| crystal | symmetry | system | theory | calculated smallest direct gap [eV] |
|---|---|---|---|---|
| Pb₂ZnSeS₂ | C2/c, monoclinic | - | PBEsol | 0.854 |
| CdSn₃O₄ | Pmm2, orthorhombic | same cell size and shape as MgSn₃O₄ | CAM-B3LYP | 4.111 |
| YGaF6 | Fm-3m | +2% biaxial strain in the (001) plane, other dimensions held | DD-r2SCANH | 12.82 |
| Na₂HgSiS₄ | I-42m, tetragonal | - | HSE06 | 2.813 |
| KTlPb₂Cl₆ | R3, rhombohedral | +3% equibiaxial strain in (10-10) | mBEEF | 3.505 |
| CsRb4Cl5 | Immm | - | DD-RSH-CAM+SOC | 8.707 |
| sodalite-type Ca₄Al₆O₁₃ | - | - | HSE06 | 5.561 |
| Li₂ScTlS₂Se₂ | P1, triclinic | - | HSE06 | 2.873 |
| AlGe₂Sb | I-42d, tetragonal | - | GW (G₀W₀@r2SCAN) | 0.985 |
| HfZrSnS₆ | Cm, monoclinic | - | GW (G₀W₀@r2SCAN) | 2.261 |
| PtSSe | Pmn2₁, orthorhombic | - | HSE06 | 1.439 |
| Cd₂InAl₃O₈ | R-3m, rhombohedral | - | GW (G₀W₀@HSE06) | 4.369 |